DFT results

With r²SCAN+rVV10, we obtain for C6H9Br2IN2 (space group P-1) an E_above_hull of 185 meV per atom, a cohesive energy of 4.26 eV/atom, a ρ of 2.59 g/cm^3 and a formation energy E_f calculated with spin–orbit coupling (SOC) of -0.191 eV/atom.
Calculations on Cu4O(PO4)2 (space group Pnma) with r²SCAN shifted to the HSE06 gap yield a direct absorption onset at α = 1 μm⁻¹ of 3.64 eV, a calculated blueshift of the absorption onset from the bandgap of 0.15 eV, a direct absorption onset at α = 10 μm⁻¹ of 3.77 eV, a direct contribution to the absorption coefficient at 589 nm of 0.00 per μm and a theoretical maximum power conversion efficiency of a 0.5 μm thick solar cell from direct absorption of 0.7 %.
With r²SCAN, we obtain for Y6GaSe3S2 (space group C2/m) a 450 nm reflectance of 27 %, a 550 nm reflectance of 29 %, a 633 nm reflectance of 36 % and a 650 nm reflectance of 38 %.
With r²SCAN shifted to the HSE06 gap, we obtain for Sr7H12Br2 (space group P-6) a n_⊥c (λ = 589 nm) of 1.96 and a refractive index at 589 nm for light polarized along c of 1.94.
With r²SCAN, we obtain for NaCeVO5 (space group C2/c) a shortest V–O bond length of 1.71 angstrom, a shortest Ce–O bond length of 2.11 angstrom and a shortest Na–O bond length of 2.32 angstrom.
Calculations on NbVZn4 (space group F-43m) with r²SCAN yield a 450 nm reflectance of 56 %, a 550 nm reflectance of 55 %, a 633 nm reflectance of 57 % and a 650 nm reflectance of 57 %.
Calculations on C14H24N6Rb2 (space group P-1) with r²SCAN+rVV10 shifted to the HSE06 gap yield a 589 nm refractive index along an indicatrix axis inclined at 28° to b of 1.64, a 589 nm refractive index along an indicatrix axis inclined at 13° to a of 1.80 and a principal refractive index at 589 nm (axis inclined 24° to c) of 2.36.
Calculations on CmAg5 (space group F-43m) with r²SCAN yield a magnetic moment per Cm site of 7.00 μ_B.
With r²SCAN, we obtain for YZnSi (space group P6_3/mmc) a 450 nm reflectance of 41 %, a 550 nm reflectance of 48 %, a 633 nm reflectance of 50 % and a 650 nm reflectance of 50 %.
Calculations on A15 vanadium-gallium (space group Pm-3n) with r²SCAN yield an interband ε_2 at 0.5 eV of 76, an interband ε_2 at 0.75 eV of 51, an interband ε_2 at 1 eV of 41, an interband ε_2 at 1.25 eV of 35, an interband ε_2 at 1.5 eV of 28 and an interband ε_2 at 2 eV of 28.
Calculations on CsK5I6 (space group C2/m) with r²SCAN+rVV10 yield a volume of 45.2 Å³/atom.
With HSE, we obtain for RuSbTe (space group Pmn2_1) a calculated band gap with SOC of 0.00 eV. Measurements on RuSbTe (P21/c) find a band gap of 0.5 eV (thermal gap, from data above 500 K, resistivity vs temperature).